DFT results

When the (11-20) surface of Ba$_2$Zn$_2$SiSn in P-6m2 (4.5 Å thin film) is calculated with r2SCAN, the surface energy is 0.66 J/m^2.
When the (001) surface of Ti$_2$Nb in I4/mmm (4.4 Å thin film) is calculated with PBEsol, the surface energy is 1.75 J/m^2.
We ran HSE06 on the (10-10) surface of KGdTe$_2$ in R-3m (7.7 Å thin film) (remark: doubtful: it includes the strain energy of another functional's geometry) and found that its surface energy is 0.60 J/m^2.
We ran SG4 on the (010) surface of Lu$_2$S$_2$Te in Immm (5.2 Å thin film) (remark: doubtful: it includes the strain energy of another functional's geometry) and found that its surface energy is 0.38 J/m^2.
When the (010) surface of La3PdGe3 in Imm2 (10.8 Å film) is calculated with r²SCAN+D3(BJ)-ATM (remark: doubtful: it includes the strain energy of another functional's geometry), the surface energy is 1.45 J/m^2.
We ran MACE-MPA-0 (machine-learned potential) on the (11-20) surface of elemental ruthenium in R-3m (4.0 Å thin film) and found that its surface energy is 2.99 J/m^2.
We ran SG4 on the (11-20) surface of NiAgCu$_4$Al$_2$ in R3m (4.1 Å thin film) (remark: doubtful: it includes the strain energy of another functional's geometry) and found that its surface energy is 1.57 J/m^2.
When the (001) surface of Hf2N in Pnnm (9.6 Å film) is calculated with BEEF-vdW (remark: doubtful: it includes the strain energy of another functional's geometry), the surface energy is 2.42 J/m^2.
We ran SevenNet-l3i5 (machine-learned potential) on the (100) surface of Sr$_2$CaZn$_9$ in C2/m (9.0 Å thin film) and found that its surface energy is 0.40 J/m^2.
When the (101) surface of AuAl in I4/mcm (10.5 Å thin film) is calculated with HSE06 (remark: doubtful: it includes the strain energy of another functional's geometry), the surface energy is 1.12 J/m^2.
When the (110) surface of Ba$_2$IrAuGe in P4/nmm (6.5 Å thin film) is calculated with r2SCAN (remark: doubtful: it includes the strain energy of another functional's geometry), the surface energy is 0.60 J/m^2.
When the (100) surface of dicobalt nitride in Pnnm (10.6 Å thin film) is calculated with r2SCAN (remark: doubtful: it includes the strain energy of another functional's geometry), the surface energy is 2.28 J/m^2.
When the (100) surface of Sr$_2$Pt$_2$Pd$_2$P$_3$ in I-4m2 (8.3 Å thin film) is calculated with r2SCAN, the surface energy is 1.25 J/m^2.
When the (010) surface of FeSbSe in P2$_1$/c (12.1 Å thin film) is calculated with PET-OMat-S (machine-learned potential), the surface energy is 0.76 J/m^2.
When the (110) surface of MgMnAu$_2$ in P4/mmm (4.5 Å thin film) is calculated with PBEsol, the surface energy is 1.12 J/m^2.
We ran r²SCAN+D3(BJ) on the (001) surface of Mg$_2$Zr$_2$Zn in I4/mmm (10.3 Å thin film) and found that its surface energy is 0.97 J/m^2.
When the (100) surface of Ag$_5$Sn in C2/m (9.5 Å thin film) is calculated with r²SCAN+SOC (remark: doubtful: it includes the strain energy of another functional's geometry), the surface energy is 0.76 J/m^2.
When the (100) surface of Sr$_3$Ga$_4$ in Immm (8.6 Å thin film) is calculated with HSE06 (remark: doubtful: it includes the strain energy of another functional's geometry), the surface energy is 0.79 J/m^2.
We ran PET-OMat-S (machine-learned potential) on the (100) surface of Ti$_2$WB$_2$ in P4/mbm (6.0 Å thin film) and found that its surface energy is 3.24 J/m^2.
We ran vdW-DF-C09 on the (110) surface of YTi$_2$Co$_3$ in P4/mmm (10.5 Å thin film) (remark: doubtful: it includes the strain energy of another functional's geometry) and found that its surface energy is 2.04 J/m^2.
We ran SevenNet-0 (machine-learned potential) on the (11-20) surface of RbCaCO$_3$F in P-6m2 (10.2 Å thin film) and found that its surface energy is 0.37 J/m^2.
When the (010) surface of Al$_2$SSe$_2$ in Imm2 (11.3 Å thin film) is calculated with SCAN (remark: doubtful: it includes the strain energy of another functional's geometry), the surface energy is 0.63 J/m^2.
We ran r2SCAN on the (10-10) surface of Li$_2$TeF$_6$ in P-31m (13.1 Å thin film) and found that its surface energy is 0.33 J/m^2.
We ran HSE06 on the (11-20) surface of NiCu$_3$Al$_3$ in R3m (6.7 Å thin film) (remark: doubtful: it includes the strain energy of another functional's geometry) and found that its surface energy is 1.39 J/m^2.